Simulation summary

hexagonal Ti3Ni (space group P6_3/mmc)
functional: GGA-PBEsol
atomic volume: 14.6 Å3/atom

ZrPdIn5 (space group P4/mmm)
functional: HSE
DOS near E_F (about ±0.4 eV): 0.396 states/eV per atom

orthorhombic Sn2GeN4 (space group Imma)
functional: DFT-LDA
atomic volume: 12.2 Å3/atom

tetragonal Al2AsSb (space group I-42d)
functional: LAK
remark: doubtful: it includes the strain energy of another functional's geometry
heat of formation: -0.38 eV/atom

orthorhombic NaO (sodium peroxide) (space group Cmce), (110) surface, 8.6 Å thick layer
functional: PBEsol+D3
theoretical smallest valence-to-conduction band gap at the same k-point: 2.150 eV

Bi2Fe4O9 (space group Pbam), As substituting for Bi, 1 in 4
functional: r²SCAN
remark: not the ground state
unit cell dimension a: 8.019 Å
lattice parameter b: 8.389 Å
c-axis length: 6.020 Å
avg. dopant–NN distance (4 neighbors): 2.009 Å
lattice volume change on a per-atom basis: -1.609 %

Sc5Si2Te2, (001)-oriented film, ~11 Å thick, indexed on the ordered crystal's axes
functional: optPBE-vdW
DOS near E_F (about ±0.2 eV): 1.045 states/eV per atom

tetragonal K2MgH4 (space group I4/mmm)
functional: HSE
heat of formation: -0.29 eV/atom

orthorhombic Ni2GaGe2 (space group Pmmn), (100) surface, 4.0 Å thick layer
functional: HSE
DOS near E_F (about ±0.2 eV): 0.373 states/eV per atom

chalcopyrite CuGaSe2 (space group I-42d), Zn substituting for Cu, 1 in 10
functional: r²SCAN
unit cell dimension a: 5.627 Å
c-axis length: 11.20 Å
avg. dopant–NN distance (4 neighbors): 2.466 Å
lattice volume change on a per-atom basis: 1.638 %

MgZn3S2Te2 (space group Pm), P substituting for S (next to 1 Mg and 3 Zn), 1 in 8
functional: r²SCAN+SOC
remark: doubtful: it includes the strain energy of another functional's geometry
substitution energy E_sub: 2.04 eV

orthorhombic Sr8MgIn2 (space group Immm), (010) surface, 9.6 Å thick layer
functional: r²SCAN
DOS near E_F (about ±0.2 eV): 0.768 states/eV per atom